* Sn3PbSe4 [Pm-3m], Cu substituting for Sn, 1 in 12: PBEsol lattice parameter a 5.937 Å, average distance from the dopant site to its 6 nearest neighbors 2.774 Å, relative change in volume per atom -2.817 %
* Bi2Sb2Se3Te3, neutral Te-on-Se antisite defect (Te_Se) (next to 3 Bi and 3 Sb) in a sheet, 20-atom cell: HSE06@PBE (remark: doubtful) E_vac − E_CBM 4.67 eV
* AlTaO4, (001) film, about 10 Å thick, with Se for the outermost O: HSEsol E_vac − E_CBM 4.70 eV
* Al2Hf5C3 [R-3m]: PBEsol formation energy -0.82 eV atom⁻¹
* GaBPAs [P3m1], neutral Ga self-interstitial (Ga_i), 36-atom cell: r2SCAN N(E) within ~0.4 eV of EF 0.114 states/eV per atom
* CuLaOSe(100) surface [P4/nmm], 4.0 Å film: PBE+U+D3 ionisation energy 4.09 eV
* 1T-PtSe2 [P-3m1], neutral Se interstitial, under +2.4% of biaxial strain in the (0001) plane, 27-atom cell, Se-rich: rev-vdW-DF2 formation energy E_f 2.48 eV
* NiPdGe2 [Pmn2_1]: r2SCAN N(E) within ~0.2 eV of EF 0.245 states/eV per atom
* TaYO4(010) surface [P2/c], 16.1 Å film: PBE0@PBE E_vac − E_CBM 2.32 eV
* CaBGeP, (100) film, about 8 Å thick (on the ordered crystal's own axes), with Pb for the outermost Ge: r2SCAN (remark: doubtful) N(E) within ~0.2 eV of EF 0.469 states/eV per atom
* WC-type NbN: PET-MAD-S 1.6 (machine-learned potential) formation energy -1.37 eV atom⁻¹ [experiment: NbN (phase not stated): formation enthalpy = -237.7 kJ/mol (298 K)]
* AlInO3 [R-3c]: MACE-MPA-0 (machine-learned potential) c44 77.73 GPa, maximum zone-centre vibrational frequency of the computational cell 667.2 cm⁻¹, isotropic Poisson ratio (VRH) 0.371, longitudinal wave speed cL in a polycrystal 6.275 km/s, shear sound speed (polycrystalline) 2.843 km/s, elastic Debye temperature θD 439.3 K
* pyrite-type ZnSe2(110) surface, 9.0 Å film: PBE+D3(BJ) ionisation energy 5.22 eV
* V2Nb4C3N3(100) surface [C2/m], 13.7 Å film: PET-OMat-S (machine-learned potential) surface energy 2.11 J/m2
* W3NbSeS3Te4 [Pm]: optB88-vdW cell volume per atom 23.6 Å³ per atom
* Si2CGe [R3m], (11-20) surface, 5.0 Å film: PBEsol (remark: doubtful: the cells may differ in a second way, such as a distortion that only some of them made, so their differences needn't come from the stated change) electronic density of states at the Fermi level N(EF) 0.307 states/eV per atom
* 1T-SnSe2 [P-3m1], sheet, 3 layers: PBE+D3(BJ) E_vac − E_CBM 5.25 eV [experiment: SnSe2 (P-3m1): electron affinity = 5.18 eV (n-type)]
* Sc2InN3 [I4/mmm]: PBE Voigt–Reuss–Hill shear modulus 122.5 GPa, modulus of elasticity (Hill average) 300.6 GPa, c11 374.4 GPa, c12 68.64 GPa, c13 117.2 GPa, c33 298.8 GPa
* Fe3CoB2 [Fmm2], (110) surface, 7.0 Å film: LDA ⟨dNN⟩ 2.013 Å, z_max − z_min of the slab's atomic positions 6.264 Å, shortest interatomic distance 1.913 Å
* Cr2PAs [Pmn21], (100) surface, 4.7 Å film: PW91 (remark: doubtful) N(E) within ~0.2 eV of EF 0.519 states/eV per atom
* NbWSeSTe2 [P3m1]: LDA (remark: doubtful: the average over energy may be far from the value at the Fermi level itself, and can even change the other way) N(E) within ~0.4 eV of EF 0.454 states/eV per atom
* zinc-blende BAs: GW (G0W0 from PBE) calculated band gap 1.63 eV [experiment: band gap = 1.82 eV (zincblende)]
* YAlO3 [R-3c], (11-20) surface, 5.3 Å film: RPBE (remark: doubtful: it includes the strain energy of another functional's geometry) surface energy 1.07 J/m2
* GeSc2Se2Te2(010) surface [Imm2], 8.6 Å film: LDA (remark: doubtful: it includes the strain energy of another functional's geometry) surface energy 0.44 J/m2